DFT results

Calculations on the reaction Co(CH2CHCH2)(CO)3* → Co(CH2CHCH)(CO)3* + H* on Si-terminated CoSi2(111) precovered with 16.1 Si per nm² (1.49 nm² cell) with rev-vdW-DF2 (remark: this method missed its lab check on clean surfaces' barriers; the barrier may be too low, as DFT didn't follow the whole path) yield an energy barrier for the surface reaction from the adsorbed initial state of 0.58 eV and an E_TS relative to the gas-phase reactant of -0.38 eV.
Calculations on Ge on Zr's site next to Si on Zr's site in monoclinic ZrO2 [P21/c] (charge -1, spin 1/2, about C1 symmetry, nucleus: O with 3 Zr at 2.15 to 2.29 Å and 1 Ge at 2.36 Å, 2.36 Å from the atom with the most spin) with DD-PBE0 on HSE06 geometries (remark: this charge is never the stable one) yield a Fermi contact hyperfine coupling a_iso of ¹⁷O of -55.2 MHz, an A_dip(¹⁷O) (A∥ = A_iso + 2A_dip) of -14.2 MHz, a nuclear quadrupole coupling constant of ¹⁷O of 1.03 MHz and a Voronoi spin population of the atom of 0.099 electrons.
With r2SCAN meta-GGA, we obtain for a Ga atom (bonded to 5 O; 3.97 Å from the defect) at an O vacancy holding two H (charge +2; as one H on metal and a hydroxyl; the missing O was bonded to 2 Ga and 1 Zn; nearest metals Ga at 1.5 Å, Zn at 2.4 Å, Ga at 2.5 Å, Zn at 3.1 Å and Zn at 3.3 Å) in amorphous Ga-Zn oxide (Ga:Zn = 1:1) (remark: such values missed their lab check; a learned potential made the glass) a C_Q(⁷¹Ga) of 21.9 MHz and an asymmetry parameter η of the electric field gradient tensor of 0.62.
Calculations on a single Cl-for-O substitution in a low-density model of amorphous InGaZnO4 at 4.75 g/cm³ (average over sites) with DD-PBE0 (remark: a learned potential made the glass; not checked against measurements; some of its traps are shallow in r2SCAN, and may ionise in a larger cell) yield an E_CBM - E(+/−) of 0.51 eV.
Calculations on an Al atom (bonded to 5 O at 1.75 to 2.08 Å; bonded to the added O; 2.1 Å into the amorphous Al2O3 from the interface) at interstitial O (charge -2; 0.3 Å into the amorphous Al2O3 from the interface) in a stack of all-amorphous Al2O3-on-InGaZn4O7 stack with PBEsol ΔSCF on HSE06 geometries (remark: atoms' shifts narrowly missed their lab check; one small model of the interface; includes a wider rearrangement of the stack; atoms move off their sites; the frozen core made Al's shifts 12% off in test molecules) yield a ΔBE (Al 2p, same atom, with defect minus without) of -1.35 eV, an initial-state part of the defect-induced Al 2p BE shift (same atom, with vs. without the defect) of -1.33 eV and a screening part of the defect-induced Al 2p core-level shift (same atom, with vs. without the defect) of -0.02 eV.
Calculations on hexafluoroacetylacetone (enol) adsorbed on Si(100)-(2×1), with one NH2 and one H on each dimer, and every NH2 on the same side of the row (molecular adsorption, coverage 0.85 nm⁻²) with HSE06-D3//r2SCAN+rVV10 (remark: not checked against measurements; at best metastable, as a reacted form is lower in r2SCAN+rVV10) yield an adsorption energy, defined as E(adsorbate/surface) − E(surface) − E(free adsorbate) of -0.55 eV.
With LAK with a full core hole on r2SCAN geometries, we obtain for an O atom (neighbours Ga at 1.91 Å (which has 5 O), In at 2.07 Å (5 O), In at 2.15 Å (6 O)) in amorphous InGaZnO_x (In/Ga/Zn molar ratio 3/1/1) (pristine structure from quench run 5, 1 eV line broadening, absolute energy scale set by the measured peak of ZnO) (remark: not checked against measurements; a learned potential made the glass) an oxygen K-edge photoabsorption cross section at peak 1 of 5 of 0.79 Mb, a cross section at the 2nd of 5 maxima in the O K-edge NEXAFS of 0.78 Mb, an O K-edge NEXAFS cross section at the 3rd of 5 maxima of 0.79 Mb, a cross section at the 4th of 5 maxima in the O K-edge XANES of 0.61 Mb and a cross section at the 5th of 5 maxima in the O K-edge XANES of 0.42 Mb.
With r2SCAN+rVV10, we obtain for the reaction 1/2 Br2(g) → Br(surface) on clean Nb(110) surface after uptake of 13.0 Br atoms/nm² (surface unit cell of 0.92 nm²) (remark: this method missed its lab check; a rebuilt layer, which a real surface needn't reach) a mean ΔE_rxn from zero up to this coverage of -2.45 eV and a mean energy of reaction for raising the coverage from 9.8 per nm² to this value of -1.24 eV.
With LAK on r2SCAN geometries, we obtain for a Zn atom (bonded to 4 O; 3.77 Å from the defect) at an O vacancy (charge +2; the missing O was bonded to 2 In, 1 Ga and 1 Zn; nearest metals In at 2.3 Å, Zn at 2.5 Å, Ga at 2.8 Å, In at 2.8 Å and Ga at 3.0 Å) in amorphous InGaZnO_x (In/Ga/Zn molar ratio 1/1/2) (remark: such values missed their lab check; a learned potential made the glass) a C_Q(⁶⁷Zn) of -26.6 MHz.
Calculations on the gas-phase protolysis Hf(NH2)2I2 + NH3 → Hf(NH2)3I + HI with ωB97X-D3(BJ) yield a newly formed Hf–N bond distance in product 1 of 2.03 Å, a Hf-N Mayer BO (bond formed, product 1) of 1.16, a charge on Hf in the first product from Hirshfeld population analysis of 0.70 e, a distance between the newly bonded H and I atoms in the second product of 1.61 Å and a H–I Mayer bond order in the second product (new bond) of 0.99.
With r2SCAN+rVV10, we obtain for the band of the Ga-H stretch of GaH bonded to three N (2 modes per cell) at the reacting site before the step H* + H* → H2(g) (at two neighbouring top atoms (Ga-H and Ga-H); with H on three top atoms in four) on H-covered GaN(0001) (1.0 nm² supercell) a minimum harmonic wavenumber among the band's modes of 1987 cm⁻¹ and a harmonic frequency ω of the band's highest-frequency mode of 1996 cm⁻¹.
With DD-PBE0 on HSE06 geometries, we obtain for Al on Si's site next to Ti on Si's site in β-Si3N4 [P63/m] (charge 0, spin 1/2, about C1 symmetry, nucleus: Si with 4 N at 1.72 to 1.77 Å, 1.77 Å from the atom with the most spin, the higher in isotropic coupling's size of 2 such) (remark: the isotropic part lacks core polarization) an A_iso(²⁹Si) of 25.3 MHz and a ²⁹Si dipolar hyperfine coupling T (A∥ = a_iso + 2T) of 0.17 MHz.
Calculations on SiCl3F* → SiCl2F* + Cl* on the Ni/Si-terminated NiSi(010) surface (lattice parameters b < a < c) with optB88-vdW//rev-vdW-DF2 (remark: not checked against measurements) yield an energy change of the surface reaction, each species adsorbed on its own of -1.09 eV.
Calculations on an B atom dissolved interstitially in amorphous WSi2 (atom relaxed after insertion at the largest voids, unweighted mean over sites) with r2SCAN meta-GGA (remark: a learned potential made the glass) yield a Bader partial charge of boron at the transition state of the lowest-activation-energy hop of -1.51 e, an atoms-in-molecules (AIM) volume of B at the saddle of the easiest diffusion jump of 12.2 Å³, a magnetic moment of B at the saddle point of the lowest-barrier hop of 0 μB and a nearest-neighbour distance of B at the saddle point of the lowest-barrier hop of 2.01 Å.
Calculations on the reaction SiCl* → Cl* + Si* on Ni-terminated δ-Ni2Si(100) (axes b < a < c) precovered with 15.3 Si per nm² (1.05 nm² surface supercell) with r2SCAN+rVV10//rev-vdW-DF2 (remark: the same calculation in rev-vdW-DF2 missed its lab check on clean surfaces' barriers; the barrier may be too high, as the path starts above the reactants' lowest state; the clean surface's value is doubtful) yield a TS energy shift, covered minus clean surface, gas-referenced of 1.45 eV.
With r2SCAN+rVV10, we obtain for an F atom (bonded to Mg of the surface; one of 2 alike) of reacted NF3 (split into FN (on Mg and O) and 2 × F (on Mg)) on clean MgO(100) surface (surface concentration Γ = 0.71 nm⁻²) (remark: other products may be lower) an interatomic distance of the F-Mg bond (adsorbate to substrate) of 1.90 Å and a z coordinate relative to the highest non-hydrogen atom of the slab without adsorbate of 2.1 Å.